RPBE gives orthorhombic K2ReI3Cl3 (Fmm2) (remark: doubtful) an effective mass of electrons of 1.19 m_0.

PET-OMAD-S (machine-learned potential) predicts that the (0 1 0) face of orthorhombic HfTa2C3 (Immm) (6.7 Å thick) has a surface energy σ of 1.8 J/m^2.